Calculated properties

GaIn2LuO6 in #146, F_O center (site 1 of 2), 1 in 24 by DFT (PBE) → lattice constant a 5.490 Å, lattice constant c 14.66 Å, mean distance from the doped site to its 4 nearest neighbours 2.350 Å, change in volume per atom 1.548 %
SrLi2GeS4 in #121 by DFT (PBEsol) → lattice constant a 6.524 Å, lattice constant c 7.671 Å, density 3.075 g/cm³, mean distance to the nearest neighbour 2.381 Å, mean distance from Li to its 4 nearest neighbours 2.445 Å [measured: a = 6.542, c = 7.751 Å (tetragonal), density 3.027 g/cm³ (tetragonal, calculated from X-ray cell)]
Nb7TiN8 in #25, Ta_Nb center (site 5 of 5), 7.14% Ta by DFT (r2SCAN) → lattice constant a 2.964 Å, lattice constant b 11.05 Å, lattice constant c 5.138 Å, mean distance from the doped site to its 6 nearest neighbours 2.195 Å, change in volume per atom -0.007 %
VTaC in #164, Mo_V center, 1 in 8 by DFT (r2SCAN) → lattice constant a 3.031 Å, lattice constant c 9.430 Å, mean distance from the doped site to its 3 nearest neighbours 2.113 Å, change in volume per atom 0.790 %
Cs4PBr in #166 by DFT (PBE) → lattice constant a 6.240 Å, lattice constant c 29.00 Å, density 3.273 g/cm³, mean distance to the nearest neighbour 3.558 Å, shortest distance between two atoms 3.349 Å
Ga2In3As5 in #8 by DFT (PBE) → lattice constant a 14.07 Å, lattice constant b 4.249 Å, lattice constant c 10.42 Å
BaHCl in P4/nmm by DFT (PBE) → lattice constant a 4.419 Å, lattice constant c 7.279 Å, density 4.059 g/cm³, mean distance to the nearest neighbour 2.868 Å, shortest distance between two atoms 2.674 Å [measured: a = 4.399, c = 7.188 Å (PbFCl type), density 4.15 g/cm³ (PbFCl type)]
Ag3AsO4 in P-43n by DFT (PBE) → lattice constant a 6.231 Å [measured: a = 6.132 Å (H2_1, 90 K, diffraction)]